Calculated properties

crystal & space group & system & theory & remark & ΔE$_{sub}$ [eV] \\
\hline
In2Se & C2/m & Pb substituting for In (next to 4 In and 2 Se), 1 in 16 & PBEsol & - & 0.3 \\
La$_3$AlO$_6$ & Cmc2$_1$, orthorhombic & Se$_\text{O}$ defect (site 3 of 4), 1-in-24 replacement & SevenNet-l3i5 (machine-learned potential) & - & 3.9 \\
Au$_2$Ag$_3$ & I4/mmm, tetragonal & Pt$_\text{Ag}$ defect (next to 4 Ag and 8 Au), 1-in-15 replacement & vdW-DF-cx & doubtful: it includes the strain energy of another functional's geometry & 0.2 \\
ZnInPS & R3m, rhombohedral & Ag$_\text{Zn}$ defect, 1-in-7 replacement & r2SCAN+D3(BJ)-ATM & - & 1.8 \\